Calculated properties

When the SrPuO4 (11-20) surface in R-3m, no. 166 (7.8 Å slab) is calculated with MS-B86bl, the largest spin moment on one atom is 2.859 μB.
We ran MS-PBEl on Ba2SbSnP in P2_1/m, no. 11 (remark: doubtful: it includes the strain energy of another functional's geometry) and found that its formation energy is -0.87 eV per atom.